Simulation summary

## TaN [#187], vacancy-assisted Ca migration, on Ta's site, paired with a vacancy of Ta
r2SCAN results
remark: not checked against measurements; a structure wasn't relaxed in its final electronic state
solute-vacancy binding energy (positive if they attract): 0.99 eV

## NbC [#225], vacancy-assisted Sn migration, on C's site, paired with a vacancy of C
RPBE on r2SCAN geometries results
remark: not checked against measurements; the ideal crystal is unstable in this method
solute-vacancy binding energy (positive if they attract): -0.02 eV

## TiSi2 [Cmcm], Be migration by the vacancy mechanism, on Si's site, paired with a vacancy of Si, axes a < c < b
optB86b-vdW on r2SCAN geometries results
remark: not checked against measurements
solute-vacancy binding energy (positive if they attract): -0.19 eV

## OsAl [#221], vacancy-assisted Ti migration, on Al's site, paired with a vacancy of Al
r2SCAN results
remark: not checked against measurements; in the lowest pair an atom of Os has filled the Al vacancy and left its own site empty
solute-vacancy binding energy (positive if they attract): -0.03 eV

## RhAl [#221], vacancy-assisted Ge migration, on Al's site, paired with a vacancy of Al
RPBE on r2SCAN geometries results
remark: not checked against measurements
solute-vacancy binding energy (positive if they attract): 0.37 eV

## WC [#187], vacancy-assisted Ge migration, on W's site, paired with a vacancy of W
optB86b-vdW on r2SCAN geometries results
remark: not checked against measurements
solute-vacancy binding energy (positive if they attract): 0.75 eV

## RuAl [#221], vacancy-assisted vanadium migration, starting from V on Ru's site and a vacancy of Ru, whose lowest pair has V moved to Al's site
RPBE on r2SCAN geometries results
remark: not checked against measurements; the host rearranges differently round the pair and the lone vacancy
solute-vacancy binding energy (positive if they attract): 0.51 eV

## ZrC [#225], vacancy-assisted Pd migration, on C's site, paired with a vacancy of C
PBEsol on r2SCAN geometries results
remark: not checked against measurements
solute-vacancy binding energy (positive if they attract): 0.19 eV

## Pd2Si [#189], vacancy-assisted Nb migration, on Pd's site, paired with a vacancy of Pd
optB86b-vdW on r2SCAN geometries results
remark: not checked against measurements
solute-vacancy binding energy (positive if they attract): 0.19 eV

## Ru2Al3 [I4/mmm], Pd migration by the vacancy mechanism, on Ru's site, paired with a vacancy of Ru
r2SCAN results
remark: not checked against measurements
solute-vacancy binding energy (positive if they attract): 0.19 eV

## Ta2N [#162], vacancy-assisted K migration, on Ta's site, paired with a vacancy of Ta
RPBE on r2SCAN geometries results
remark: not checked against measurements
solute-vacancy binding energy (positive if they attract): 1.45 eV

## Ni2Al3 [#164], vacancy-assisted Ru migration, on Ni's site, paired with a vacancy of Ni
PBEsol on r2SCAN geometries results
remark: not checked against measurements
solute-vacancy binding energy (positive if they attract): 0.10 eV

## Mo2C [#60], vacancy-assisted Sc migration, on Mo's site, paired with a vacancy of Mo, axes a < c < b
r2SCAN results
remark: not checked against measurements
solute-vacancy binding energy (positive if they attract): 0.14 eV

## Mo3Al [#223], vacancy-assisted Mg migration, on Mo's site, paired with a vacancy of Mo
optB86b-vdW on r2SCAN geometries results
remark: not checked against measurements
solute-vacancy binding energy (positive if they attract): 1.06 eV

## TiTaN2 [#141], migration of the Si_N–V_N pair, an ordered alloy
optB86b-vdW on r2SCAN geometries results
remark: not checked against measurements
solute-vacancy binding energy (positive if they attract): 0.61 eV

## ScAl [#221], vacancy-assisted Os migration, on Al's site, paired with a vacancy of Al
PBEsol on r2SCAN geometries results
remark: not checked against measurements
solute-vacancy binding energy (positive if they attract): 0.16 eV

## IrSi [Pnma], Cr migration by the vacancy mechanism, on Ir's site, paired with a vacancy of Ir, axes b < a < c
RPBE on r2SCAN geometries results
remark: not checked against measurements
solute-vacancy binding energy (positive if they attract): 0.12 eV

## V2AlC [#194], vacancy-assisted Mn migration, on Al's site, paired with a vacancy of Al
r2SCAN results
remark: not checked against measurements
solute-vacancy binding energy (positive if they attract): -0.06 eV

## NbB2 [#191], vacancy-assisted Hf migration, on Nb's site, paired with a vacancy of Nb
RPBE on r2SCAN geometries results
remark: not checked against measurements
solute-vacancy binding energy (positive if they attract): 0.02 eV

## TaC [#225], vacancy-assisted Be migration, on C's site, paired with a vacancy of C
optB86b-vdW on r2SCAN geometries results
remark: not checked against measurements
solute-vacancy binding energy (positive if they attract): 0.06 eV

## TaB2 [#191], vacancy-assisted Ga migration, on Ta's site, paired with a vacancy of Ta
r2SCAN results
remark: not checked against measurements; the ideal crystal is unstable in this method
solute-vacancy binding energy (positive if they attract): 0.46 eV

## Ti2CN [#141], migration of the Pd_Ti–V_Ti pair, an ordered alloy
RPBE on r2SCAN geometries results
remark: not checked against measurements
solute-vacancy binding energy (positive if they attract): 0.25 eV

## HfN [#225], vacancy-assisted Ca migration, on Hf's site, paired with a vacancy of Hf
optB86b-vdW on r2SCAN geometries results
remark: not checked against measurements
solute-vacancy binding energy (positive if they attract): 0.03 eV

## IrAl [Pm-3m], Ta migration by the vacancy mechanism, on Al's site, paired with a vacancy of Al
RPBE on r2SCAN geometries results
remark: not checked against measurements; may not be converged with the cell's size
solute-vacancy binding energy (positive if they attract): 0.27 eV

## RuSi [#221], vacancy-assisted Pt migration, on Ru's site, paired with a vacancy of Ru
optB86b-vdW on r2SCAN geometries results
remark: not checked against measurements; may not be converged with the cell's size
solute-vacancy binding energy (positive if they attract): 0.36 eV

## Ta2AlC [#194], vacancy-assisted Rh migration, on Al's site, paired with a vacancy of Al
RPBE on r2SCAN geometries results
remark: not checked against measurements; the host rearranges differently round the pair and the lone vacancy
solute-vacancy binding energy (positive if they attract): -0.13 eV

## NbAl3 [#139], vacancy-assisted Ca migration, on Al's site, paired with a vacancy of Al
r2SCAN results
remark: not checked against measurements
solute-vacancy binding energy (positive if they attract): 0.03 eV

## V2N [#162], vacancy-assisted Zn migration, on V's site, paired with a vacancy of V
PBEsol on r2SCAN geometries results
remark: not checked against measurements; a structure wasn't relaxed in its final electronic state
solute-vacancy binding energy (positive if they attract): 0.19 eV

## RuTi [Pm-3m], Ge migration by the vacancy mechanism, on Ru's site, paired with a vacancy of Ru
PBEsol on r2SCAN geometries results
remark: not checked against measurements
solute-vacancy binding energy (positive if they attract): 0.23 eV

## VN [P-6m2], Re migration by the vacancy mechanism, on V's site, paired with a vacancy of V
optB86b-vdW on r2SCAN geometries results
remark: not checked against measurements
solute-vacancy binding energy (positive if they attract): 0.50 eV

## Ti3SiC2 [P63/mmc], K migration by the vacancy mechanism, on Si's site, paired with a vacancy of Si
RPBE on r2SCAN geometries results
remark: not checked against measurements
solute-vacancy binding energy (positive if they attract): -0.05 eV

## Nb2N [#162], vacancy-assisted Au migration, on Nb's site, paired with a vacancy of Nb
PBEsol on r2SCAN geometries results
remark: not checked against measurements
solute-vacancy binding energy (positive if they attract): 0.55 eV